DFT results

- tetragonal Zr5MnSb2 in I4/mcm: r2SCAN average formation energy E_f for a vacancy set 1.63 eV
- orthorhombic YCoNi in Imma: r2SCAN average formation energy E_f for a vacancy set 1.18 eV
- orthorhombic PtSn2 in Pnnm: r2SCAN average formation energy E_f for a vacancy set 1.66 eV
- tetragonal Os3Pt in I4/mmm: r2SCAN average formation energy E_f for a vacancy set 1.71 eV
- orthorhombic MnFeAl2 in Pmmm: r2SCAN average formation energy E_f for a vacancy set 1.37 eV
- cubic Hf2Ni3Al5 in Fm-3m: r2SCAN average formation energy E_f for a vacancy set -1.46 eV
- orthorhombic YNiGa4 in Cmcm: r2SCAN average formation energy E_f for a vacancy set 0.76 eV
- ScCoAl in Cmcm: r2SCAN average formation energy E_f for a vacancy set 2.09 eV
- tetragonal Mn2Fe5Al in P4/mmm: r2SCAN average formation energy E_f for a vacancy set 2.01 eV
- cubic GdPb3 in Pm-3m: r2SCAN average formation energy E_f for a vacancy set 0.27 eV
- orthorhombic Sc2Ni3Ge5 in Ibam: r2SCAN average formation energy E_f for a vacancy set 0.32 eV
- Zr3Ge2 in P4/mbm: r2SCAN average formation energy E_f for a vacancy set 2.39 eV
- hexagonal Y6MnBi2 in P-62m: r2SCAN+rVV10 average formation energy E_f for a vacancy set 1.72 eV
- hexagonal MnAu12Zn3 in P-6m2: r2SCAN average formation energy E_f for a vacancy set 0.29 eV
- monoclinic Mn5Rh2 in C2/m: r2SCAN average formation energy E_f for a vacancy set 1.77 eV
- Th3Au4Si4 in Immm: r2SCAN average formation energy E_f for a vacancy set 1.22 eV
- orthorhombic NbCuAl in Amm2: r2SCAN average formation energy E_f for a vacancy set 2.17 eV
- orthorhombic Y2Si3 in Imm2: r2SCAN average formation energy E_f for a vacancy set 0.72 eV
- HfNi6Ge4 in P-6m2: r2SCAN average formation energy E_f for a vacancy set 0.89 eV
- orthorhombic Mg2Pd2Si in Immm: r2SCAN average formation energy E_f for a vacancy set 1.26 eV
- tetragonal SrRhSi in P4/nmm: r2SCAN average formation energy E_f for a vacancy set 1.93 eV
- tetragonal Sc2TcSi2 in P4/mbm: r2SCAN average formation energy E_f for a vacancy set 2.76 eV
- hexagonal Ti2PdAl3 in P63/mmc: r2SCAN average formation energy E_f for a vacancy set 2.00 eV
- orthorhombic CaCu2Al5 in Immm: r2SCAN average formation energy E_f for a vacancy set 1.11 eV